Simulation summary

[ωB97M(2) with measured sublimation enthalpies] reaction Mo((CH3)3CN)2(N(CH3)2)2(g) + 14 N2H4(g) → Mo(s) + HN(CH3)2(g) + CH3NCH2(g) + 8 HCN(g) + 22 NH3(g) (remark: the same calculation in ωB97M-V missed its lab check): heat of reaction at 298 K (ΔH) = -11.37 eV
[CCSD(T) with measured sublimation enthalpies] the reaction Ir(EtCp)(cod)(g) + 81/2 O3(g) → Ir(s) + 15 CO2(g) + 81/2 O2(g) + 21/2 H2O(g), cod: 1,5-cyclooctadiene: heat of reaction at 298 K (ΔH) = -149.54 eV
[ωB97M(2) with measured sublimation enthalpies and rev-vdW-DF2's formation energy of the solid] reaction 2 Ru(C6H6)(chd)(g) + 3 SiH4(g) → Ru2Si3(s) + 4 C6H6(g) + 8 H2(g), chd: 1,3-cyclohexadiene (remark: the same calculation in ωB97M-V missed its lab check): heat of reaction at 298 K (ΔH) = -4.52 eV
[ωB97M-V with measured sublimation enthalpies and rev-vdW-DF2's formation energy of the solid] the reaction Sc(MeCp)3(g) + 3 Al(CH3)3(g) → Al3Sc(s) + 9/2 cyclo[C(CH2)CHCHCHCH](g) + 21/2 H2(g) (remark: this method missed its lab check): heat of reaction at 298 K (ΔH) = 11.30 eV